DFT results

At the the study of adsorption in HSE06+D4 (starting from r²SCAN's structures) level, the (0001) surface of GaZr4N3 [P63/mmc] shows a ΔE_N* (HSE06+D4) of -2.80 eV. According to the study of adsorption in HSE06+D4 (starting from r²SCAN's structures), the (001) surface of Zr4ZnGa3 [Pmm2] has a ΔE_N* (HSE06+D4) of -2.09 eV.